Computed values

formula & symmetry & case & theory & remark & result \\
\hline
BaAg2SiSe4 & I-42m & - & r²SCAN & - & hole mass (harmonic mean over directions) 0.436 m_e \\
Be₂CuGaSe₄ & I4̄2m & - & v2-sregTM & - & hole mass (harmonic mean over directions) 0.443 m_e \\
Pb$_{3}$Ge$_{2}$S$_{3}$Se$_{2}$ & R3m, #160 & - & r²SCAN & - & hole mass (harmonic mean over directions) 0.196 m_e \\
SiBiS$_{3}$ & P-31m, #162 & - & LDA & - & hole mass (harmonic mean over directions) 0.435 m_e; shear modulus (Hill average) 15.14 GPa; Young's modulus (Hill average) 39.43 GPa; elastic constant C11 88.51 GPa; elastic constant C12 40.57 GPa \\
TaSrNO$_{2}$ & P4mm, #99 & - & SCAN & - & hole mass (harmonic mean over directions) 0.528 m_e \\
In$_{2}$Al$_{2}$ZnCdO$_{8}$ & Cm, #8 & - & PBEsol & doubtful & hole mass (harmonic mean over directions) 1.354 m_e \\
Mo$_{3}$WTe$_{8}$ & Imm2, #44 & - & r2SCAN+SOC & - & hole mass (harmonic mean over directions) 0.558 m_e \\
Cd2BeZnS3Se & Pm & - & PBEsol & - & hole mass (harmonic mean over directions) 0.355 m_e; shear modulus (Hill average) 26.09 GPa; Young's modulus (Hill average) 69.43 GPa; highest zone-centre vibration of the computed cell 494.6 cm⁻¹; energy of mixing from Cd2Zn2S3Se and Cd2Be2S3Se in the Amm2 structure 11.90 meV/atom; Poisson's ratio (Hill average) 0.331 \\
ZnAgRbS$_{2}$ & C2/c, #15 & - & MS0 & - & hole mass (harmonic mean over directions) 0.446 m_e \\
VNiCoSi$_{3}$ & I2$_{1}$2$_{1}$2$_{1}$, #24 & - & r²SCAN & doubtful: the gap is so narrow that the bands may be inverted & hole mass (harmonic mean over directions) 0.417 m_e \\
ZrHfSc$_{2}$N$_{2}$O$_{4}$ & C2, #5 & - & r²SCAN & - & hole mass (harmonic mean over directions) 0.971 m_e \\
NaLaGeO4 & P4/nmm & - & PBEsol & - & hole mass (harmonic mean over directions) 1.608 m_e; shear modulus (Hill average) 61.89 GPa; Young's modulus (Hill average) 159.7 GPa; elastic constant C11 209.8 GPa; elastic constant C12 106.2 GPa \\
Sn$_{2}$MgS$_{2}$Se & Immm, #71 & - & mBEEF & - & hole mass (harmonic mean over directions) 0.200 m_e \\
SrSc2HfO6 & R3 & - & r²SCAN & doubtful & hole mass (harmonic mean over directions) 2.430 m_e \\
IrCdAgH$_{6}$ & F-43m, #216 & - & vdW-DF2 & - & hole mass (harmonic mean over directions) 1.221 m_e; elastic constant C11 81.76 GPa; elastic constant C12 50.90 GPa; elastic constant C44 -2.27 GPa \\
Al$_{2}$In$_{2}$Te$_{3}$S$_{3}$ & Cm, #8 & - & PBEsol+D3(BJ) & - & hole mass (harmonic mean over directions) 0.456 m_e \\
Gd3Sc3TeO12 & R3 & - & HISS & - & hole mass (harmonic mean over directions) 1.934 m_e; largest spin moment on one atom 6.908 μB; energy of mixing from Gd6TeO12 and Sc6TeO12 in the R-3 structure 27.76 meV/atom \\
ZnMgSi$_{2}$As$_{4}$ & I-4, #82 & - & LDA & - & hole mass (harmonic mean over directions) 0.181 m_e \\
Nb$_{2}$LiNaO$_{4}$ & P-6m2, #187 & 2 + 2 superlattice & MGGAC & - & hole mass (harmonic mean over directions) 0.694 m_e \\
AuAgY$_{2}$S$_{4}$ & Pm, #6 & - & r2SCAN+D3(BJ) & - & hole mass (harmonic mean over directions) 0.557 m_e \\
Li2NaInCl6 & R3 & - & PBEsol & doubtful & hole mass (harmonic mean over directions) 2.437 m_e \\
Tl2HfBr6 & C2/m & - & r²SCAN & - & hole mass (harmonic mean over directions) 1.497 m_e \\
HgCdSSe & P63mc & - & LMBJ & - & hole mass (harmonic mean over directions) 0.343 m_e \\
AlRbSiO$_{4}$ & I-4, #82 & - & r²SCAN & doubtful & hole mass (harmonic mean over directions) 1.918 m_e \\